[hybrid DFT (HSE06)] RbAuBr3 (space group C2/m): theoretical Eg (direct) = 0.94 eV